Within r²SCAN, Zn3Sb4O6F6 in I-43m is found to have a fluorine electric field gradient (V_zz) of 8.02 ×10²¹ V/m² and an asymmetry parameter of the electric field gradient at F of 0.00.